Crystal	Case	Functional	Net spin on all the As atoms [electrons]	Net spin on all the Ga atoms [electrons]	Net spin on all the W atoms [electrons]
GaAs	W(i), defect charge +1, electron spin 1/2, point symmetry close to C_3v	r2SCAN on HSE06 geometries	0.23	0.06	0.70